Simulation summary

Task: estimate the r2SCAN on HSE06 geometries result for the vacancy-germanium pair (V_O–Ge_Al) in α-Al₂O₃ (spin-1/2 center with charge 0 and roughly C1 symmetry).
Answer: N↑ − N↓ summed over all Al atoms 0.36 electrons, N↑ − N↓ summed over all Ge atoms 0.25 electrons and N↑ − N↓ summed over all O atoms 0.39 electrons

Task: estimate the HISS result for the N-for-O substitution in amorphous In-Ga oxide with 2 In to every 1 Ga (for EF at the conduction band minimum and ½N₂ and ½O₂ reservoirs, at the oxygen site formerly bound to gallium at 1.87 and 1.92 Å and indium at 2.24 Å) (remark: a learned potential made the glass; not checked against measurements, and a related check on crystals missed; one site in one model; may include the glass's own relaxation).
Answer: E_form, charge state +1 5.15 eV and E_form, charge state -1 3.72 eV

Q: What does r2SCAN-D4//ωB97X-D3(BJ) give for the gas-phase ion-pair formation e⁻ + Zn(Me-amd)2 → Zn(Me-amd)⁺ + Me-amd⁻ + e⁻ (Me-amd: N,N'-dimethylacetamidinato) (remark: not checked against measurements)?
A: The thermochemical onset at 0 K is 8.58 eV.

Q: What does ωB97X-D3(BJ) give for gaseous BMe2(OSiH3)⁺ (doublet, cation of: dimethyl(siloxy)borane)?
A: The ZPVE is 2.850 eV.

Q: What does r2SCAN on HSE06 geometries give for Ni on Hf's site in monoclinic HfO2 in P21/c (charge -1, spin 1/2, about C1 symmetry, nucleus: O with 1 Ni at 1.86 Å and 2 Hf at 2.06 to 2.11 Å, 1.86 Å from the atom with the most spin) (remark: the ground state is unsure; in a test radical the isotropic part was over 25% off the all-electron value)?
A: The ¹⁷O isotropic hyperfine coupling constant is -2.35 MHz and the ¹⁷O dipolar hyperfine coupling T (A∥ = a_iso + 2T) is 5.19 MHz.

Task: estimate the DFT (PBEsol) result for rutile TiO2 with 2 Y for Ti and 2 Cl for O in 8 formula units (lowest arrangement found, stress-free, space group Imma, the ideal rutile cell's axes a ≤ b) (remark: not checked against measurements).
Answer: lattice parameter a 4.852 Å, lattice parameter b 4.852 Å, lattice constant c 3.165 Å, cell volume per formula unit 36.95 Å³ and greatest deviation of any interaxial angle from 90° 7.4 °

Q: What does LAK on r2SCAN geometries give for an In atom (bonded to 6 O; 3.94 Å from the defect) at an O vacancy holding two H (charge +2; as one H on metal and a hydroxyl; the missing O was bonded to 3 In; nearest metals In at 2.0 Å, In at 2.2 Å, In at 2.2 Å, Ga at 3.0 Å and Zn at 3.1 Å) in amorphous phase of In-Ga-Zn-O with 4:2:3 cation stoichiometry (remark: such values missed their lab check, which had only other elements; a learned potential made the glass)?
A: The C_Q (e²qQ/h) of ¹¹⁵In is -150 MHz.

Task: estimate the r2SCAN + T-matrix result for a cobalt dopant on a carbon site in 4H-SiC in P6₃mc, hexagonal (4H polytype, Co displaced from the quasi-cubic C site into a vacancy-interstitial-like configuration, q = +1) (remark: not checked against measurements; the defect's scattering is probably a little low; a weak resonance can come from the cell's size).
Answer: phonon frequency at the scattering resonance 3.2 THz